Computed values

formula & system & theory & remark & mean Cl-Y ICOHP (added Cl bonded to 3 Y) [eV] & mean Cl-Y bond order ICOBI (added Cl bonded to 3 Y) \\
\hline
initially bare bixbyite Y2O3(111), after replacing 1.5 O per nm² by 2 Cl each & 1.94 nm² cell & r²SCAN+rVV10 & from a provisional projection & -2.29 & 0.33 \\